First-principles data

compound	space group	case	method	remark	result
SrAu2Sn2	P4/nmm	r²SCAN geometry	LAK + Boltzmann transport with a constant relaxation time	the same calculation in r2SCAN missed its lab check on Hall coefficients for a constant mean free path	ordinary weak-field Hall coefficient at 295 K (negative if electron-like) (field along a) 5.74 ×10⁻¹⁰ m³/C; ordinary weak-field Hall coefficient at 295 K (negative if electron-like) (field along c) -1.51 ×10⁻¹⁰ m³/C; ordinary weak-field Hall coefficient at 295 K (negative if electron-like) (averaged over directions) 3.33 ×10⁻¹⁰ m³/C
PdAsS	P213	r²SCAN geometry	HSE06 + Boltzmann transport with a constant relaxation time	the same calculation in r2SCAN missed its lab check on Hall coefficients for a constant mean free path; the mean Hall coefficient's sign depends on the scattering that is assumed	ordinary weak-field Hall coefficient at 295 K (negative if electron-like) -4.57 ×10⁻¹⁰ m³/C